{"formula": "CuAu-I ordered InGaAs2", "sg": "P-4m2", "case": "Si on In's site next to a vacancy of In, In and Ga in alternate (001) planes (the real alloy is mostly random), charge -2, atom: As with 2 Ga at 2.45 Å and 1 In at 2.61 Å, 2.2 Å from the defect", "xc": "HSE06 ΔSCF on r2SCAN geometries", "remark": "such values missed their lab check; one k-point can split like atoms by about 0.3 eV", "change in arsenic 3d binding energy from its perfect-crystal value [eV]": -0.98}
{"formula": "zinc-blende gallium(III) arsenide", "sg": "No. 216", "case": "silicon substituting for arsenic complexed with silicon substituting for arsenic, charge 0, atom: As with 4 Ga at 2.43 to 2.47 Å, 4.0 Å from the defect", "xc": "PBEsol ΔSCF on r2SCAN geometries", "remark": "such values missed their lab check; the ground state's spin is unsure; one k-point can split like atoms by about 0.3 eV; less sure, as charge may have moved towards the hole", "change in arsenic 3d binding energy from its perfect-crystal value [eV]": -0.21}
{"formula": "Al2O3/In0.5Ga0.5As(110) interface", "case": "As atom (bonded to 2 Ga at 2.52 to 2.56 Å, 1 As at 2.57 Å and 1 In at 2.78 Å; 1.8 Å from the defect's centre; 1.4 Å into the In0.5Ga0.5As from the interface) at an As dangling bond (backed by two Ga and one In) with added F (charge 0; 0.3 Å into the amorphous Al2O3 from the interface) in a stack", "xc": "PBEsol ΔSCF on HSE06 geometries", "remark": "atoms' shifts narrowly missed their lab check; one small model of the interface; the alloy is an ordered stand-in; the passivant doesn't stay bonded at the defect; the defect has rebonded away from its first site", "defect-induced shift in the As 3d binding energy of the same atom [eV]": -0.23, "initial-state part of the defect-induced As 3d BE shift (same atom, with vs. without the defect) [eV]": 0.26, "core-hole screening contribution to the As 3d shift with respect to the same atom in the absence of the defect [eV]": -0.49}
{"formula": "zinc-blende aluminum arsenide", "case": "scandium substituting for aluminum, charge 0, atom: As with 3 Al at 2.44 to 2.45 Å and 1 Sc at 2.60 Å, 2.6 Å from the defect", "xc": "r2SCAN ΔSCF", "remark": "such values missed their lab check; one k-point can split like atoms by about 0.3 eV", "change in arsenic 3d binding energy from its perfect-crystal value [eV]": -0.23, "As 3d BE shift due to initial-state effects, relative to the perfect lattice [eV]": -0.25, "final-state term of the As 3d CLS (referenced to the defect-free bulk) [eV]": 0.02}
{"formula": "cubic boron arsenide", "sg": "No. 216", "case": "antisite arsenic on the boron sublattice complexed with antisite arsenic on the boron sublattice, charge 0, atom: As with 2 B at 1.97 Å and 4 As at 2.39 to 2.79 Å, bonded to the defect's own As", "xc": "PBEsol ΔSCF on r2SCAN geometries", "remark": "such values missed their lab check; one k-point can split like atoms by about 0.3 eV; less sure, as charge may have moved towards the hole", "change in arsenic 3d binding energy from its perfect-crystal value [eV]": -1.31}